When In2AlGaS4 [C2, no. 5] (pressurized to 6 GPa) is calculated with DFT-PBEsol, the atomic volume is 19.5 Å^3/atom.